Computed values

an isolated pair of neutral Lu atoms, lowest electronic state found, head-on collision, by centre-of-mass energy
functional: scalar-relativistic r2SCAN
remark: not checked against measurements
minimum interatomic separation R_min in a collision at 1 eV: 2.172 Å
minimum interatomic separation R_min in a collision at 3 eV: 1.991 Å
minimum interatomic separation R_min in a collision at 10 eV: 1.717 Å
minimum interatomic separation R_min in a collision at 30 eV: 1.459 Å
minimum interatomic separation R_min in a collision at 100 eV: 1.191 Å
minimum interatomic separation R_min in a collision at 300 eV: 0.966 Å